Computed values

formula & system & functional & remark & result \\
\hline
Ga,Sc-codoped polar orthorhombic (Pca2_1) Hf0.5Zr0.5O2 with Ga on 6.25% and Sc on 6.25% of the cation sites and compensating vacancies on 3.12% of the O sites & stress-free, one quasi-random Hf14Zr14Ga2Sc2O62 cell, uniform polarization reversal through the tetragonal structure & HSE06 on r2SCAN+rVV10 geometries & not checked against measurements; a more distorted form of the stress-free polar phase is lower; includes an atom's hop to another site & polarization switching barrier 38.5 meV per formula unit \\
polar orthorhombic (Pca21) HfO2 with Al on 6.25% of the cation sites and Ta on 6.25% of the cation sites & stress-free, one quasi-random Hf28Al2Ta2O64 cell, uniform polarization reversal through the tetragonal structure & r2SCAN meta-GGA & not checked against measurements; the tetragonal structure is distorted & polarization switching barrier 46.6 meV per formula unit; total energy change on polarization reversal with the dopant configuration frozen 2.6 meV per formula unit; spontaneous polarisation along c, taken as half the switched charge 46.3 μC/cm2 \\
ZrO2:(Ca,Ta) in the polar Pca2₁ phase, on 3.12% and 6.25% of cation sites respectively & stress-free, one quasi-random Zr29Ta2CaO64 cell, uniform polarization reversal with oxygen crossing the cation planes, through Pbcm & r2SCAN meta-GGA & not checked against measurements & polarization switching barrier 141.7 meV per formula unit; total energy change on polarization reversal with the dopant configuration frozen 0.1 meV per formula unit; spontaneous polarisation along c, taken as half the switched charge 68.0 μC/cm2 \\
polar Pca2₁ phase of Hf0.5Zr0.5O2 with 6.25 cat.% Sc and compensating vacancies on 1.56% of O sites & (001) film at 0% biaxial strain, one quasi-random Hf15Zr15Sc2O63 cell, uniform polarization reversal with oxygen crossing the cation planes, through Pbcm & HSE06 on r2SCAN+rVV10 geometries & not checked against measurements & polarization switching barrier 179.6 meV per formula unit \\